a shorted capacitor of polar (Pca21) Hf0.5Zr0.5O2 (111) between Ru(0001) electrodes, 6 cation planes thick, ordered alloy, hcp Ru strained to fit the film, abrupt single-domain model, polarization counted from cubic fluorite, polarized from bottom to top, with one O vacancy just above cation plane 4 from the bottom (by its place in the cubic fluorite), on a site that is threefold in the bulk, one per 45 Å², neutral cell / PBEsol on r2SCAN+rVV10 geometries (remark: not checked against measurements; an energy is sensitive to spin) / vacancy formation energy E_f (O2 reference at 0 K, no correction): 6.05 eV
ferroelectric Pca2_1 Hf0.5Zr0.5O2(001) film sandwiched between Ti-terminated TiN(111) electrodes under short-circuit conditions, 8 cation planes thick, ordered alloy, rock-salt TiN strained to fit the film, abrupt single-domain model, polarization counted from cubic fluorite, polarized from bottom to top, with one O vacancy between cation planes 6 and 7 from the bottom, on a site that is threefold in the bulk, one per 79 Å², neutral cell / PBEsol with a finer k-mesh on r2SCAN+rVV10 geometries (remark: not checked against measurements; the film became distorted at an interface) / vacancy formation energy E_f (O2 reference at 0 K, no correction): 6.03 eV
a shorted capacitor of polar (Pca21) Hf0.5Zr0.5O2 (001) between Mo(110) electrodes, 8 cation planes thick, ordered alloy, bcc Mo strained to fit the film, abrupt single-domain model, polarization counted from cubic fluorite, polarized from bottom to top, with one O vacancy between cation planes 7 and 8 from the bottom, on a site that is fourfold in the bulk, one per 79 Å², neutral cell / RPBE on r2SCAN+rVV10 geometries (remark: not checked against measurements) / vacancy formation energy E_f (O2 reference at 0 K, no correction): 5.05 eV